Calculated properties

binary-encounter-Bethe (BEB) theory on Hartree-Fock orbitals with an ωB97M-V threshold run on gaseous NbF4(NCO), name: tetrafluoro(isocyanato)niobium (remark: not checked against measurements; Hartree-Fock's electronic state may differ from DFT's) finished: total electron impact ionisation cross-section at 200 eV = 9.59 Å², total electron impact ionisation cross-section at 500 eV = 6.37 Å², total electron impact ionisation cross-section at 1000 eV = 4.06 Å²
binary-encounter-Bethe (BEB) theory on Hartree-Fock orbitals with an ωB97M-V threshold run on gaseous BHFCl, name: chlorofluoroborane (remark: not checked against measurements) finished: total electron impact ionisation cross-section at 200 eV = 4.68 Å², total electron impact ionisation cross-section at 500 eV = 2.84 Å², total electron impact ionisation cross-section at 1000 eV = 1.75 Å²
binary-encounter-Bethe (BEB) theory on Hartree-Fock orbitals with an ωB97M-V threshold run on gaseous C6F14, name: perfluorohexane (remark: not checked against measurements; its ionization threshold is unsure) finished: total electron impact ionisation cross-section at 200 eV = 18.8 Å², total electron impact ionisation cross-section at 500 eV = 12.9 Å², total electron impact ionisation cross-section at 1000 eV = 8.37 Å²
binary-encounter-Bethe (BEB) theory on Hartree-Fock orbitals with an ωB97M-V threshold run on gaseous TaH2F3, name: trifluorodihydridotantalum (remark: not checked against measurements; Hartree-Fock's electronic state may differ from DFT's) finished: total electron impact ionisation cross-section at 200 eV = 6.34 Å², total electron impact ionisation cross-section at 500 eV = 4.13 Å², total electron impact ionisation cross-section at 1000 eV = 2.62 Å²
binary-encounter-Bethe (BEB) theory on Hartree-Fock orbitals with an ωB97M-V threshold run on gaseous GeF3Cl, name: chlorotrifluorogermane (remark: not checked against measurements) finished: total electron impact ionisation cross-section at 200 eV = 6.74 Å², total electron impact ionisation cross-section at 500 eV = 4.30 Å², total electron impact ionisation cross-section at 1000 eV = 2.70 Å²
binary-encounter-Bethe (BEB) theory on Hartree-Fock orbitals with an ωB97M-V threshold run on gaseous HfF4(CO), name: carbonyltetrafluorohafnium (remark: not checked against measurements; its ionization threshold is unsure; Hartree-Fock's electronic state may differ from DFT's) finished: total electron impact ionisation cross-section at 200 eV = 8.49 Å², total electron impact ionisation cross-section at 500 eV = 5.67 Å², total electron impact ionisation cross-section at 1000 eV = 3.63 Å²
binary-encounter-Bethe (BEB) theory on Hartree-Fock orbitals with an ωB97M-V threshold run on gaseous CHF2CF2CHF2, name: 1,1,2,2,3,3-hexafluoropropane (remark: not checked against measurements; its ionization threshold is unsure) finished: total electron impact ionisation cross-section at 200 eV = 9.55 Å², total electron impact ionisation cross-section at 500 eV = 6.44 Å², total electron impact ionisation cross-section at 1000 eV = 4.13 Å²
binary-encounter-Bethe (BEB) theory on Hartree-Fock orbitals with an ωB97M-V threshold run on gaseous TaF5(NH3), name: amminepentafluorotantalum (remark: not checked against measurements; Hartree-Fock's electronic state may differ from DFT's) finished: total electron impact ionisation cross-section at 200 eV = 9.54 Å², total electron impact ionisation cross-section at 500 eV = 6.37 Å², total electron impact ionisation cross-section at 1000 eV = 4.07 Å²